Calculated properties

We ran a collision-limit estimate on r2SCAN-D4//PBE0-D3(BJ) on the gas-phase reaction BMe2 → BMe + Me (remark: not checked against measurements) and found that its maximum possible log10 k∞ at 200 °C, k∞ in s⁻¹ is -20.3, its maximum possible log10 k∞ at 300 °C, k∞ in s⁻¹ is -13.8 and its maximum possible log10 k∞ at 400 °C, k∞ in s⁻¹ is -9.3.

When the gas-phase reaction SiH3Me → SiH3 + Me is calculated with a collision-limit estimate on ωB97M-V//PBE0-D3(BJ) (remark: not checked against measurements), the maximum possible log10 k∞ at 200 °C, k∞ in s⁻¹ is -23.3, the maximum possible log10 k∞ at 300 °C, k∞ in s⁻¹ is -16.1 and the maximum possible log10 k∞ at 400 °C, k∞ in s⁻¹ is -11.0.

We ran a collision-limit estimate on ωB97M(2)//PBE0-D3(BJ) on the gas-phase reaction GeF4(NMe3) → GeF4 + NMe3 (remark: not checked against measurements) and found that its maximum possible log10 k∞ at 200 °C, k∞ in s⁻¹ is 8.4, its maximum possible log10 k∞ at 300 °C, k∞ in s⁻¹ is 10.1 and its maximum possible log10 k∞ at 400 °C, k∞ in s⁻¹ is 11.3.

We ran a collision-limit estimate on ωB97M(2)//PBE0-D3(BJ) on the gas-phase reaction [GaCl2(NEt2)]2 → 2 GaCl2(NEt2) (remark: not checked against measurements) and found that its maximum possible log10 k∞ at 200 °C, k∞ in s⁻¹ is -5.6, its maximum possible log10 k∞ at 300 °C, k∞ in s⁻¹ is -1.0 and its maximum possible log10 k∞ at 400 °C, k∞ in s⁻¹ is 2.1.

When the gas-phase reaction ZnMeEt → ZnMe + Et is calculated with a collision-limit estimate on ωB97M(2)//PBE0-D3(BJ) (remark: not checked against measurements), the maximum possible log10 k∞ at 200 °C, k∞ in s⁻¹ is -13.4, the maximum possible log10 k∞ at 300 °C, k∞ in s⁻¹ is -7.8 and the maximum possible log10 k∞ at 400 °C, k∞ in s⁻¹ is -3.9.

When the gas-phase reaction MoO2Cl2(OMe2) → MoO2Cl2 + Me2O is calculated with a collision-limit estimate on ωB97M-V//PBE0-D3(BJ) (remark: not checked against measurements), the maximum possible log10 k∞ at 200 °C, k∞ in s⁻¹ is 12.8.

When the gas-phase reaction Rh(acac)(C2H4)2 → Rh(acac)(C2H4) + C2H4 (acac: acetylacetonato) is calculated with a collision-limit estimate on ωB97M(2)//PBE0-D3(BJ) (remark: not checked against measurements), the maximum possible log10 k∞ at 200 °C, k∞ in s⁻¹ is -1.4, the maximum possible log10 k∞ at 300 °C, k∞ in s⁻¹ is 2.2 and the maximum possible log10 k∞ at 400 °C, k∞ in s⁻¹ is 4.7.

When the gas-phase reaction As(SiH3)3 → As(SiH3)2 + SiH3 is calculated with a collision-limit estimate on ωB97M-V//PBE0-D3(BJ) (remark: not checked against measurements), the maximum possible log10 k∞ at 200 °C, k∞ in s⁻¹ is -12.4, the maximum possible log10 k∞ at 300 °C, k∞ in s⁻¹ is -7.0 and the maximum possible log10 k∞ at 400 °C, k∞ in s⁻¹ is -3.2.

We ran a collision-limit estimate on ωB97M(2)//PBE0-D3(BJ) on the gas-phase reaction CoEt(CO)4 → CoEt(CO)3 + CO (remark: not checked against measurements) and found that its maximum possible log10 k∞ at 200 °C, k∞ in s⁻¹ is 6.0, its maximum possible log10 k∞ at 300 °C, k∞ in s⁻¹ is 8.0 and its maximum possible log10 k∞ at 400 °C, k∞ in s⁻¹ is 9.4.

We ran a collision-limit estimate on ωB97M-V//PBE0-D3(BJ) on the gas-phase reaction PMe2(NHMe) → PMe2 + NHMe (remark: not checked against measurements) and found that its maximum possible log10 k∞ at 200 °C, k∞ in s⁻¹ is -16.0, its maximum possible log10 k∞ at 300 °C, k∞ in s⁻¹ is -9.9 and its maximum possible log10 k∞ at 400 °C, k∞ in s⁻¹ is -5.6.

We ran a collision-limit estimate on ωB97M-V//PBE0-D3(BJ) on the gas-phase reaction SiF3(NCO) → SiF3 + NCO (remark: not checked against measurements) and found that its maximum possible log10 k∞ at 200 °C, k∞ in s⁻¹ is -40.9, its maximum possible log10 k∞ at 300 °C, k∞ in s⁻¹ is -30.6 and its maximum possible log10 k∞ at 400 °C, k∞ in s⁻¹ is -23.3.

When the gas-phase reaction Zr(MeCp)2Me(OMe) → Zr(MeCp)Me(OMe) + MeCp is calculated with a collision-limit estimate on ωB97M(2)//PBE0-D3(BJ) (remark: not checked against measurements), the maximum possible log10 k∞ at 200 °C, k∞ in s⁻¹ is -21.9, the maximum possible log10 k∞ at 300 °C, k∞ in s⁻¹ is -14.3 and the maximum possible log10 k∞ at 400 °C, k∞ in s⁻¹ is -8.9.

When the gas-phase reaction [GaEt]2 → 2 GaEt is calculated with a collision-limit estimate on PBE0-D3(BJ) (remark: not checked against measurements), the maximum possible log10 k∞ at 200 °C, k∞ in s⁻¹ is 11.8 and the maximum possible log10 k∞ at 300 °C, k∞ in s⁻¹ is 12.9.

We ran a collision-limit estimate on PBE0-D3(BJ) on the gas-phase reaction PH2(SiH3) → PH2 + SiH3 (remark: not checked against measurements) and found that its maximum possible log10 k∞ at 200 °C, k∞ in s⁻¹ is -14.5, its maximum possible log10 k∞ at 300 °C, k∞ in s⁻¹ is -8.9 and its maximum possible log10 k∞ at 400 °C, k∞ in s⁻¹ is -5.0.

We ran a collision-limit estimate on ωB97M(2)//PBE0-D3(BJ) on the gas-phase reaction PdBr → Pd + Br (remark: not checked against measurements) and found that its maximum possible log10 k∞ at 200 °C, k∞ in s⁻¹ is -11.7, its maximum possible log10 k∞ at 300 °C, k∞ in s⁻¹ is -7.3 and its maximum possible log10 k∞ at 400 °C, k∞ in s⁻¹ is -4.1.

When the gas-phase reaction BCl2(dmp) → BCl2 + dmp (dmp: 3-dimethylaminopropyl) is calculated with a collision-limit estimate on r2SCAN-D4//PBE0-D3(BJ) (remark: not checked against measurements), the maximum possible log10 k∞ at 200 °C, k∞ in s⁻¹ is -31.5, the maximum possible log10 k∞ at 300 °C, k∞ in s⁻¹ is -22.3 and the maximum possible log10 k∞ at 400 °C, k∞ in s⁻¹ is -15.7.

We ran a collision-limit estimate on ωB97M-V//PBE0-D3(BJ) on the gas-phase reaction Zn(C5Me5)2 → Zn(C5Me5) + C5Me5 (remark: not checked against measurements) and found that its maximum possible log10 k∞ at 200 °C, k∞ in s⁻¹ is -5.3, its maximum possible log10 k∞ at 300 °C, k∞ in s⁻¹ is -0.8 and its maximum possible log10 k∞ at 400 °C, k∞ in s⁻¹ is 2.4.

When the gas-phase reaction Cu(nacnac)(OH2) → Cu(nacnac) + H2O (nacnac: N,N'-dimethyl-2,4-pentanediiminato) is calculated with a collision-limit estimate on PBE0-D3(BJ) (remark: not checked against measurements), the maximum possible log10 k∞ at 200 °C, k∞ in s⁻¹ is 12.9.

We ran a collision-limit estimate on r2SCAN-D4//PBE0-D3(BJ) on the gas-phase reaction SiMe3(SH) → SiMe3 + SH (remark: not checked against measurements) and found that its maximum possible log10 k∞ at 200 °C, k∞ in s⁻¹ is -24.2, its maximum possible log10 k∞ at 300 °C, k∞ in s⁻¹ is -17.0 and its maximum possible log10 k∞ at 400 °C, k∞ in s⁻¹ is -11.9.

When the gas-phase reaction Al(OAc)3 → Al(OAc)2 + OAc is calculated with a collision-limit estimate on ωB97M(2)//PBE0-D3(BJ) (remark: not checked against measurements), the maximum possible log10 k∞ at 200 °C, k∞ in s⁻¹ is -44.1, the maximum possible log10 k∞ at 300 °C, k∞ in s⁻¹ is -32.9 and the maximum possible log10 k∞ at 400 °C, k∞ in s⁻¹ is -25.0.

When the gas-phase reaction AlCl2(NMe2) → AlCl(NMe2) + Cl is calculated with a collision-limit estimate on ωB97M-V//PBE0-D3(BJ) (remark: not checked against measurements), the maximum possible log10 k∞ at 200 °C, k∞ in s⁻¹ is -38.5, the maximum possible log10 k∞ at 300 °C, k∞ in s⁻¹ is -28.8 and the maximum possible log10 k∞ at 400 °C, k∞ in s⁻¹ is -22.0.

When the gas-phase reaction GeMe3(NEtMe) → GeMe3 + NEtMe is calculated with a collision-limit estimate on ωB97M(2)//PBE0-D3(BJ) (remark: not checked against measurements), the maximum possible log10 k∞ at 200 °C, k∞ in s⁻¹ is -15.7, the maximum possible log10 k∞ at 300 °C, k∞ in s⁻¹ is -9.5 and the maximum possible log10 k∞ at 400 °C, k∞ in s⁻¹ is -5.2.

We ran a collision-limit estimate on CCSD(T)//PBE0-D3(BJ) on the gas-phase reaction Mg(mmp)2 → Mg(mmp) + mmp (mmp: 1-methoxy-2-methyl-2-propoxo) (remark: not checked against measurements) and found that its maximum possible log10 k∞ at 200 °C, k∞ in s⁻¹ is -34.1, its maximum possible log10 k∞ at 300 °C, k∞ in s⁻¹ is -24.4 and its maximum possible log10 k∞ at 400 °C, k∞ in s⁻¹ is -17.6.

We ran a collision-limit estimate on ωB97M-V//PBE0-D3(BJ) on the gas-phase reaction NiCl2(thf) → NiCl2 + THF (thf: tetrahydrofuran) (remark: not checked against measurements) and found that its maximum possible log10 k∞ at 200 °C, k∞ in s⁻¹ is 5.9, its maximum possible log10 k∞ at 300 °C, k∞ in s⁻¹ is 7.9 and its maximum possible log10 k∞ at 400 °C, k∞ in s⁻¹ is 9.2.

We ran a collision-limit estimate on ωB97M-V//PBE0-D3(BJ) on the gas-phase reaction GeCl3(acac) → GeCl3 + acac (acac: acetylacetonato) (remark: not checked against measurements) and found that its maximum possible log10 k∞ at 200 °C, k∞ in s⁻¹ is -10.9, its maximum possible log10 k∞ at 300 °C, k∞ in s⁻¹ is -5.4 and its maximum possible log10 k∞ at 400 °C, k∞ in s⁻¹ is -1.5.

We ran a collision-limit estimate on ωB97M-V//PBE0-D3(BJ) on the gas-phase reaction Hf(OMe)4(py) → Hf(OMe)4 + pyridine (py: pyridine) (remark: not checked against measurements) and found that its maximum possible log10 k∞ at 200 °C, k∞ in s⁻¹ is 10.9, its maximum possible log10 k∞ at 300 °C, k∞ in s⁻¹ is 12.2 and its maximum possible log10 k∞ at 400 °C, k∞ in s⁻¹ is 13.0.

When the gas-phase reaction Cu(thd) → Cu + thd (thd: 2,2,6,6-tetramethyl-3,5-heptanedionato) is calculated with a collision-limit estimate on PBE0-D3(BJ) (remark: not checked against measurements), the maximum possible log10 k∞ at 200 °C, k∞ in s⁻¹ is -17.1, the maximum possible log10 k∞ at 300 °C, k∞ in s⁻¹ is -10.9 and the maximum possible log10 k∞ at 400 °C, k∞ in s⁻¹ is -6.6.

When the gas-phase reaction Si(OMe)3(hfac) → Si(OMe)3 + hfac (hfac: hexafluoroacetylacetonato) is calculated with a collision-limit estimate on ωB97M(2)//PBE0-D3(BJ) (remark: not checked against measurements), the maximum possible log10 k∞ at 200 °C, k∞ in s⁻¹ is -30.5, the maximum possible log10 k∞ at 300 °C, k∞ in s⁻¹ is -21.4 and the maximum possible log10 k∞ at 400 °C, k∞ in s⁻¹ is -15.1.

We ran a collision-limit estimate on ωB97M-V//PBE0-D3(BJ) on the gas-phase reaction [Ga(vinyl)3]2 → 2 Ga(vinyl)3 (remark: not checked against measurements; the dimer is a loose pair; at the collision or kT/h limit) and found that its maximum possible log10 k∞ at 300 °C, k∞ in s⁻¹ is 13.1.

When the gas-phase reaction SbMe2(SiMe3) → SbMe2 + SiMe3 is calculated with a collision-limit estimate on r2SCAN-D4//PBE0-D3(BJ) (remark: not checked against measurements), the maximum possible log10 k∞ at 200 °C, k∞ in s⁻¹ is -7.1, the maximum possible log10 k∞ at 300 °C, k∞ in s⁻¹ is -2.6 and the maximum possible log10 k∞ at 400 °C, k∞ in s⁻¹ is 0.5.

We ran a collision-limit estimate on ωB97M(2)//PBE0-D3(BJ) on the gas-phase reaction ScCp2Cl → ScCp2 + Cl (remark: not checked against measurements) and found that its maximum possible log10 k∞ at 200 °C, k∞ in s⁻¹ is -37.5, its maximum possible log10 k∞ at 300 °C, k∞ in s⁻¹ is -28.0 and its maximum possible log10 k∞ at 400 °C, k∞ in s⁻¹ is -21.4.

We ran a collision-limit estimate on CCSD(T)//PBE0-D3(BJ) on the gas-phase reaction GeCl3(OEt) → GeCl3 + OEt (remark: not checked against measurements) and found that its maximum possible log10 k∞ at 200 °C, k∞ in s⁻¹ is -21.3, its maximum possible log10 k∞ at 300 °C, k∞ in s⁻¹ is -14.1 and its maximum possible log10 k∞ at 400 °C, k∞ in s⁻¹ is -9.0.